Calculated properties

indium zinc oxide (amorphous, 1 In per 5 Zn), O atom (bonded to 4 Zn; 3.61 Å from the defect) at an O vacancy (charge 0; the missing O was bonded to 4 Zn; nearest metals Zn at 1.7 Å, Zn at 1.8 Å, Zn at 1.9 Å, Zn at 2.1 Å and Zn at 3.2 Å) | DFT (r2SCAN) (remark: such values missed their lab check; a learned potential made the glass; it may ionize in a larger cell) | quadrupole coupling C_Q of ¹⁷O: 2.51 MHz | field-gradient asymmetry η: 0.52
Ru/o-HfO2/Ru stack in short circuit ((111)-oriented Pca2_1 film, (0001)-oriented metal), 6 cation planes thick, hcp Ru strained to fit the film, abrupt single-domain model, polarization counted from cubic fluorite, with 1/2 F added for each outermost cation at its top interface | RPBE on r²SCAN+rVV10 geometries (remark: not checked against measurements) | difference between the polarities in the two interfaces' mean electron barrier (polarized up minus down): -0.24 eV | energy difference between the polarities (polarized up minus down): -0.21 J/m²
Zr at the Σ5 (001) twist boundary in body-centred cubic Mo, one solute atom per 0.99 nm² | DFT (PBEsol) (remark: only its sign in r2SCAN was checked against measurements) | Rice-Wang change in the work of separation per solute atom (negative if embrittling) (solute left where the cleavage finds it): -0.57 eV
Al substituting for Hf at the (101) twin boundary in monoclinic HfO2, substituting on the most compressed Hf site, charge -1, one solute atom per 0.82 nm² | DFT (r2SCAN) (remark: not checked against measurements; no finite-size charge correction) | segregation energy from a substitutional site in bulk HfO2 (negative if bound): -0.15 eV
SiO2(101) (α-cristobalite, 4.9 single silanols/nm²), band of the bend of OH bonded to Hf and Si (mixed with the Si-O stretch of OH bonded to Si; bend of OH bonded to Si; the higher in wavenumber of 2 such; 2 modes per cell) at the reacting site before the step Hf-O-H* + TiCl4 → Hf-O-TiCl3* + HCl (earlier: HfCl4 binds at O-H and loses Cl as HCl, then H2O replaces the grafted group's Cl with OH, releasing HCl (three times)), 1.6 nm² cell | DFT (PBEsol) (remark: such values missed their lab check in r2SCAN+rVV10) | harmonic wavenumber (intensity-weighted mean): 972 cm-1
reaction Ir(acac)(CO)2* → Ir(acac)(CO)* + CO* on Ir(111) precovered with 2.5 acac per nm², 1.61 nm² cell, acac: acetylacetonate | harmonic transition-state theory on r²SCAN+rVV10//rev-vdW-DF2 (remark: the same calculation in rev-vdW-DF2 missed its lab check on clean surfaces' barriers; may be too fast, as any rise to the separated fragments isn't counted) | log10 of the forward rate constant in s⁻¹ (200 °C): 12.0 | log10 of the forward rate constant in s⁻¹ (300 °C): 12.2 | log10 of the forward rate constant in s⁻¹ (400 °C): 12.4 | log10 of the reaction probability per collision from the gas (300 °C, if the layer doesn't block it): 0.0
gallium arsenide, Ga-on-As antisite complexed with a Se substitutional on As, charge -1, atom: As with 4 Ga at 2.43 to 2.48 Å, 4.0 Å from the defect | DFT (r2SCAN) | Bader charge of As (ground state): -0.67 e | change in the Bader charge of As (from the perfect crystal): 0.00 e
SiHCl3* dissociation into SiCl3* and H* on the Si-terminated (112) surface of tetragonal WSi2 with 6.4 preadsorbed Br atoms per nm², 1.24 nm² cell | rev-vdW-DF2 (remark: the layer has a lower arrangement that the search missed; the barrier may be too high, as the path starts above the reactants' lowest state; the surface itself rearranges; the layer rearranges into a higher form than its reference, and a lower one may exist) | Si-H distance in the transition state (breaking bond): 1.68 Å | magnitude of the transition state's imaginary frequency (rigid slab): 259 cm-1 | net Bader charge on the adsorbate in the transition state: -0.28 e | zero-point correction to the forward barrier: -0.10 eV
molybdenum disilicide in #139, Mo–vacancy pair on the Si sublattice | DFT (r2SCAN) (remark: this method missed its lab check on diffusion in compounds; uses lower magnetic states in which it wasn't relaxed; may not be converged with the cell's size) | activation energy of diffusion, formation plus migration (in the basal plane, stoichiometric crystal at 300 °C): 6.97 eV
Si2N2O on (001) silicon, Si atom (bonded to 2 O at 1.59 to 1.60 Å and 2 N at 1.65 to 1.83 Å; 2.8 Å from the defect's centre; 3.9 Å into the amorphous Si2N2O from the interface) at an O vacancy (charge +2; 2.8 Å into the amorphous Si2N2O from the interface) in a stack | r²SCAN ΔSCF on HSE06 geometries (remark: atoms' shifts narrowly missed their lab check; one small model of the interface; the frozen core made Si's shifts 12% too large in test molecules) | core-level Si 2p binding-energy shift (relative to the same atom without the defect): 1.00 eV
GeCl4 + HBr → GeBrCl3 + HCl (gas-phase protonolysis) | ωB97M-V//ωB97X-D3(BJ) | reaction enthalpy at 298 K: -6.0 kJ/mol | Gibbs energy of reaction at 100 °C and 1 bar: -9.8 kJ/mol | Gibbs energy of reaction at 200 °C and 1 bar: -10.7 kJ/mol | Gibbs energy of reaction at 300 °C and 1 bar: -11.6 kJ/mol | Gibbs energy of reaction at 400 °C and 1 bar: -12.4 kJ/mol
elementary step Si3H8* ⟶ SiH3SiH2* + SiH3* on TaSi2(10-12) (Si termination) precovered with 7.9 CH3/nm², 1.53 nm² cell | harmonic transition-state theory on r²SCAN+rVV10//rev-vdW-DF2 (remark: the same calculation in rev-vdW-DF2 missed its lab check on clean surfaces' barriers; the layer has a lower arrangement that the search missed; the surface itself rearranges; counts from the reactant's rearranged layer; the top may be too high, as its layer is in a higher form than the reactant's; any barrier to entering the layer is left out; further bonds break past the saddle) | log10 of the reaction probability per collision from the gas (300 °C, if the layer doesn't block it): -12.6
CH4 on the bare 4H-SiC(11-20) surface, coverage 0.93 per nm², intact | r²SCAN+rVV10 (remark: this method missed its lab check) | adsorption energy (negative if bound): -0.22 eV
zinc-blende InP in F-43m, Nb on In's site, net spin 1 μB at charge +1 and 2 μB at charge 0 | HISS + one-dimensional multiphonon theory with HSE06 coupling (remark: from an extrapolated curve; other routes probably dominate; such values missed their lab check badly, and real capture can be far faster) | direct multiphonon capture cross-section at 300 K (hole capture at charge 0): 9.2e-22 cm²
amorphous oxide with a metal composition of In:Ga:Zn = 10:1:1, O atom (bonded to 3 In at 1.97 to 2.20 Å), defect-free, quenched sample 5 | r²SCAN with semicore states (remark: such values missed their lab check; a learned potential made the glass) | quadrupole coupling C_Q of ¹⁷O: 3.72 MHz
O interstitial near the interface between Al2O3 and Ga-terminated GaAs(001), 0.5 Å into the GaAs from interface 2, the lower cation-terminated (001) face of GaAs against Al2O3, bonded to 1 As + 1 Ga at charge 0, bonded to 1 Al + 2 Ga at charge -2 | hybrid DFT (HSE06) (remark: one site in one model; its depth differs with its charge) | net spin moment (charge state -2): 0.00 μB | length of the O atom's shortest bond, to Al (charge state -2): 1.790 Å | intrinsic atomic orbital (IAO) charge of the O atom (charge state -2): -0.85 e